Simulation summary

At the r²SCAN with HSE06 band edges level, a Sn-on-Zn antisite in zinc hexafluorostannate in R3̄, rhombohedral (remark: further charges may be stable) shows an emission width at 300 K (hole capture at charge 0) of 0.79 eV. According to r²SCAN+rVV10 with HSE06 band edges, Cl at the O position in palladium(II) selenite in C2/m, monoclinic (site 4i at 0.11 0 0.87) (remark: further charges may be stable) has an emission width at 300 K (hole capture at charge 0) of 0.32 eV. According to r²SCAN with HSE06 band edges, Mn at the Sc position in YSc₃O₆ in Ia3̄, cubic (remark: further charges may be stable) has an emission width at 300 K (hole capture at charge -1) of 0.70 eV. At the r²SCAN with HSE06 band edges level, Ti at the Al position in 2H-aluminium nitride shows an emission width at 300 K (hole capture at charge 0) of 0.64 eV. At the r²SCAN with HSE06 band edges level, S on O's site in epsilon-Bi2O3 in Pccn (site 8e at 0.13 0.06 0.83) shows an emission width at 300 K (electron capture at charge +3) of 0.57 eV. At the r²SCAN+rVV10 with HSE06 band edges level, a vacant Se site in barium hexaselenodiphosphate(IV) in P2₁/c, monoclinic (site 4e at 0.33 0.52 0.26) shows an emission width at 300 K (electron capture at charge +1) of 0.45 eV. According to r²SCAN+rVV10 with HSE06 band edges, Cr on Zn's site in Sr2ZnP2 in Ibam (remark: further charges may be stable) has an emission width at 300 K (electron capture at charge +1) of 0.30 eV. At the r²SCAN with HSE06 band edges level, La vacancy in La3CuGeS7 in P63 (remark: further charges may be stable) shows an emission width at 300 K (electron capture at charge -2) of 0.35 eV.